Calculations on Fe14AlSi (P4/mmm) with r²SCAN + SOC yield a Si orbital moment for magnetization along the c axis of -0.002 μB and a μ_orb of Si (spins ∥ a) of -0.002 μB.
With r²SCAN + SOC, we obtain for Mg2CrO4 (#15) a Cr orbital moment for magnetization along [1 0 0.30] of -0.033 μB.
Calculations on CaCo (R-3m) with r²SCAN + SOC yield a Ca orbital moment for magnetization along the c axis of 0.000 μB, a Co orbital moment for magnetization along the c axis of 0.054 μB and a μ_orb of Ca (spins ∥ a) of -0.002 μB.
With r²SCAN + SOC, we obtain for RbFe(SeO4)2 (#150) a Fe orbital moment for magnetization along the c axis of 0.014 μB and a μ_orb of Fe (spins ∥ a) of 0.015 μB.
Calculations on YTiAs (#139) with r²SCAN + SOC yield a Ti orbital magnetic moment (spin quantization axis along [1 −1 0]) of -0.016 μB and a Ti orbital magnetic moment (spin quantization axis along [110]) of -0.022 μB.
Calculations on Sc2MnRu3 (#194) with r²SCAN + SOC yield a μ_orb of Mn (spins ∥ a) of 0.031 μB, a Sc orbital magnetic moment (spin quantization axis along [120]) of -0.006 μB and a Mn orbital magnetic moment (spin quantization axis along [120]) of 0.029 μB.
Calculations on YMgFe (#63) with r²SCAN + SOC yield a μ_orb of Y (spins ∥ a) of -0.009 μB, a μ_orb of Fe (spins ∥ a) of 0.051 μB, an Y orbital moment for magnetization along the c axis of -0.011 μB and a Fe orbital moment for magnetization along the c axis of 0.052 μB.
With r²SCAN + SOC, we obtain for Sc3MnIn3Ge2 (#189) a Mn orbital moment for magnetization along the c axis of 0.010 μB and a μ_orb of Mn (spins ∥ a) of 0.015 μB.
With r²SCAN + SOC, we obtain for HfFeB3 (#63) a Fe orbital moment for magnetization along [1 −0.09 0] of 0.083 μB.
With r²SCAN + SOC, we obtain for BaCo4B4 (#86) a Co orbital moment for magnetization along the c axis of 0.016 μB.
Calculations on ScMn2B2 (I4/mmm) with r²SCAN + SOC yield a Mn orbital moment for magnetization along the c axis of 0.008 μB and a μ_orb of Mn (spins ∥ a) of 0.006 μB.
With r²SCAN + SOC, we obtain for FeCo2Al3 (#123) a Fe orbital moment for magnetization along the c axis of 0.042 μB, a Co orbital moment for magnetization along the c axis of 0.024 μB, a μ_orb of Fe (spins ∥ a) of 0.046 μB and a μ_orb of Co (spins ∥ a) of 0.029 μB.
With r²SCAN + SOC, we obtain for Ti6MnSn2 (#189) a Mn orbital magnetic moment (spin quantization axis along [120]) of 0.005 μB and a Mn orbital moment for magnetization along the c axis of 0.008 μB.
With r²SCAN + SOC, we obtain for WFeAl (#107) a W orbital magnetic moment (spin quantization axis along [1 −1 0]) of 0.016 μB.
With r²SCAN + SOC, we obtain for Nb6MnAl2 (#189) a Mn orbital moment for magnetization along the c axis of 0.007 μB.
Calculations on GeVSe3 (#11) with r²SCAN + SOC yield a V orbital moment for magnetization along [−0.07 0 1] of -0.021 μB.
With r²SCAN + SOC, we obtain for La2FeZnN (P4/mmm) a μ_orb of Fe (spins ∥ a) of 0.036 μB.
With r²SCAN + SOC, we obtain for Ag2Cr2PS6 (#12) a Cr orbital moment for magnetization along the b axis of -0.018 μB and a Cr orbital moment for magnetization along [1 0 −0.12] of -0.016 μB.
With r²SCAN + SOC, we obtain for Co2GaAl (#123) a Co orbital moment for magnetization along the c axis of 0.027 μB and a μ_orb of Co (spins ∥ a) of 0.035 μB.
With r²SCAN + SOC, we obtain for Ti4MnPt5 (#47) a μ_orb of Mn (spins ∥ a) of 0.032 μB and a Mn orbital moment for magnetization along the b axis of 0.026 μB.
Calculations on Y2ScVO6 (#146) with r²SCAN + SOC yield a V orbital moment for magnetization along [0.07 0.03 1] of -0.024 μB.
With r²SCAN + SOC, we obtain for rhombohedral LaFeO3 a Fe orbital moment for magnetization along the c axis of 0.017 μB and a μ_orb of Fe (spins ∥ a) of 0.018 μB.
Calculations on ZrCo5P2 (#71) with r²SCAN + SOC yield a μ_orb of Zr (spins ∥ a) of -0.004 μB and a Zr orbital moment for magnetization along the b axis of 0.001 μB.
Calculations on CoPt (P4/nmm) with r²SCAN + SOC yield a Co orbital moment for magnetization along the c axis of 0.067 μB, a Pt orbital moment for magnetization along the c axis of 0.080 μB, a μ_orb of Co (spins ∥ a) of 0.065 μB and a μ_orb of Pt (spins ∥ a) of 0.085 μB.